Within DFT-PBE, Ga at the Si position (GaSi) in hexagonal WSiC₂ in P6₃mc (25% Ga doping) (remark: doubtful) is found to have a lattice constant c of 11.26 Å, a mean distance from the doped site to its 4 nearest neighbours of 2.023 Å and a change in volume per atom of 2.800 %.